{"formula": "reaction Mo((CH3)3CN)2Cl2* → Mo(CH3C(CH2)(CH3)N)((CH3)3CN)Cl2* + H* on Mo(110) precovered with 5.7 CH3 per nm²", "case": "surface cell area 1.75 nm²", "xc": "RPBE//rev-vdW-DF2", "remark": "a ligand has nearly left the adsorbed molecule; the reactant is unbound in this method, so this means little", "activation barrier relative to the adsorbed reactant [eV]": 1.19}
{"formula": "cubic Al₃InP₄", "sg": "P-43m", "case": "vanadium substituting for In, alloy with ordered site occupancies", "xc": "HSE06", "remark": "less sure for a partly filled d or f shell; the host's gap may be too narrow; this method missed its lab check", "acceptor level (0/-) above E_v [eV]": 1.90, "acceptor level (0/-) below E_c [eV]": 0.51}